| Compound | Symmetry | Method | Bulk modulus B [GPa] | observed |
|---|---|---|---|---|
| trigonal Ta$_{4}$Hf$_{4}$Ba$_{3}$O$_{21}$ | P3c1 | r2SCAN meta-GGA | 134 | - |
| hexagonal MoNiN$_{2}$ | P6$_{3}$/mmc | r2SCAN meta-GGA | 285 | - |
| hexagonal Sn$_{2}$Rh$_{3}$Ge | P$\bar{6}$ | r2SCAN meta-GGA | 153 | - |
| hexagonal BaO | P6$_{3}$/mmc | r2SCAN meta-GGA | 61 | BaO (halite, Fm-3m): bulk modulus 66.2 GPa (298 K, isothermal, K' fixed at 5.7) |
| hexagonal Re$_{3}$MoB$_{4}$ | P$\bar{6}$m2 | r2SCAN meta-GGA | 343 | - |
| orthorhombic BeSiP$_{2}$ | Pca2$_{1}$ | r2SCAN meta-GGA | 99 | - |
| tetragonal BiSnCo$_{2}$Hf$_{2}$ | P$\bar{4}$m2 | r2SCAN meta-GGA | 133 | - |
| pyrochlore Mn$_{2}$Lu$_{2}$O$_{7}$ | - | r2SCAN+U | 216 | - |
| ScTiTaMoC4 | P63mc | r2SCAN meta-GGA | 272 | - |
| SnSiO4 | I41/amd | r2SCAN meta-GGA | 225 | - |
| trigonal ScBi$_{2}$K$_{3}$S$_{6}$ | P$\bar{3}$m1 | r2SCAN+rVV10 | 48 | - |
| Rb2HgZn2GeTe6 | C2/c | r2SCAN meta-GGA | 22 | - |
| CsRbZrTe3 | P21/c | r2SCAN meta-GGA | 15 | - |
| orthorhombic PdRh$_{2}$Si | Pnma | r2SCAN meta-GGA | 223 | - |
| Tl2Mg8Te9 | Pm-3m | r2SCAN+rVV10 | 19 | - |
| tetragonal InBO$_{2}$ | P4$_{1}$ | r2SCAN meta-GGA | 23 | - |
| trigonal CsFr$_{2}$H$_{3}$ | P$\bar{3}$m1 | r2SCAN meta-GGA | 14 | - |
| tetragonal Al$_{5}$CuRe$_{8}$ | P4/mmm | r2SCAN meta-GGA | 251 | - |
| cubic Be$_{3}$Ni | Fm$\bar{3}$m | r2SCAN meta-GGA | 161 | - |
| tetragonal VPbO$_{3}$ | I4/m | r2SCAN+U | 72 | - |
| Mg8Ni3O12 | P3112 | r2SCAN+U | 157 | - |
| orthorhombic MoV$_{3}$N$_{4}$ | Fmm2 | r2SCAN meta-GGA | 361 | - |
| tetragonal In$_{2}$PS | P4/mmm | r2SCAN meta-GGA | 79 | - |
| TaRe2B | Cmcm | DFT (PBEsol) | 343 | - |